Calculated properties

| Crystal | Symmetry | Theory | Remark | Density of electronic states g(E) within roughly 0.2 eV on either side of the Fermi level [states/eV per atom] |
|---|---|---|---|---|
| W$_2$Ru | P$\bar{3}$m1, trigonal | r²SCAN+rVV10 | - | 0.993 |
| NbHfPb2O6 | P4/mmm | HSE06 hybrid DFT | doubtful | 0.382 |